{"formula": "Hf₆Ir₁₆Si₇", "sg": "Fm3̄m, #225", "xc": "DFT-r2SCAN", "atomic volume [A^3/atom]": 15.0}
{"formula": "NaCoS₂", "sg": "Fd3̄m, #227", "xc": "DFT-r2SCAN", "formation energy per atom [eV per atom]": -0.78}
{"formula": "Co17VO24", "sg": "P-3m1", "xc": "a learned potential, Reuss's bound at 300 K, on a structure that the potential relaxed and DFT didn't", "Reuss-averaged bulk modulus BR at 300 K (ML potential) [GPa]": 218.4}
{"formula": "Sr₂NiRhO₆", "sg": "I4/m, #87", "xc": "DFT-r2SCAN", "atomic volume [A^3/atom]": 11.9}